DFT results

melt-quenched amorphous InGaZnO4 (quench rate 270 K/ps), O atom (bonded to 2 In and 1 Zn; 3.11 Å from the defect) at interstitial H (charge -1; as H on metal; nearest metals In at 1.8 Å, In at 2.8 Å, Zn at 3.1 Å, Ga at 3.1 Å and Zn at 3.3 Å) / HSE06 on r²SCAN geometries (remark: such values missed their lab check; a learned potential made the glass; usually not the lowest form at this charge; the sign means little, as η is near 1) / ¹⁷O QCC (C_Q) 5.54 MHz